First-principles data

r2SCAN + T-matrix and Boltzmann transport predicts that Sc on C's site in 4H-SiC (P63mc) (4H polytype, hexagonal (h) C site, charge +1, Sc relaxed off the site, like an interstitial beside a vacancy, no free-carrier scattering, averaged over directions) (remark: this method missed its lab check on dopants that give free carriers; the defect's scattering is probably a little low; rough, as it's largely extrapolated to long waves) has a phonon thermal conductivity at room temperature and a defect density of 1 × 10²¹ cm⁻³ of 72.9 W/m-K.